Calculated properties

- orthorhombic La<sub>2</sub>Ni<sub>2</sub>In (110) surface [Pbam], terminated by In over Ni: r2SCAN outer atoms move out from slab middle (In) -0.04 Å
- orthorhombic Ba<sub>2</sub>SrPt (011) surface [Pnna], terminated by a half layer of Sr over Ba: r2SCAN outer atoms move out from slab middle (Sr) -0.18 Å
- monoclinic Hf<sub>2</sub>Ta<sub>2</sub>C<sub>3</sub> (100) surface [C2/m], terminated by a half layer of C over Hf: r2SCAN outer atoms move out from slab middle (C) -0.19 Å
- CaCu2O3 [Pmmn], (001) surface, ending in Ca over O: r2SCAN (remark: The ionisation energy lies outside the usual range, so it may be wrong) outer atoms move out from slab middle (Ca) -0.23 Å